| compound | symmetry | case | functional | volume [Å3/atom] |
|---|---|---|---|---|
| Pb4SSe2Te | No. 160 | P = 1.5 GPa | GFN1-xTB (tight binding) | 25.8 |
| FrKI2 | R-3m | -1.5% biaxial strain in the (0001) plane | GGA-PBEsol | 49.8 |
| Sc3GaO | No. 221 | - | AM05 | 16.0 |
| NaLiBe2Sb2 | No. 164 | +1.2% [11-20] uniaxial strain | PET-OMAD-S (machine-learned potential) | 19.5 |